Calculated properties

| Compound | Space group | Case | Theory | Remark | Result |
|---|---|---|---|---|---|
| ordered Mg$_{0.5}$Hg$_{0.5}$Se | Cm | (010) slab, 6.4 Å thick film | DFT-PBEsol | - | electron affinity χ 4.14 eV |
| LiZrRhPb | F$\bar{4}$3m | - | r2SCAN+rVV10 | - | calculated largest energy gap near the Fermi level 1.376 eV; calculated HOMO-LUMO gap 1.376 eV |
| Ti$_3$TaAl$_4$ | C2/m | substitutional Zn impurity at the Al site (site 1 of 2), 1 out of 16 | rev-vdW-DF2 | - | electronic density of states near the Fermi level (within about 0.4 eV) 0.782 states/eV per atom |
| Sr$_2$SnS$_3$ | C2/c | - | PBEsol+D3(BJ) | doubtful | average electron effective mass 0.57 m_0 |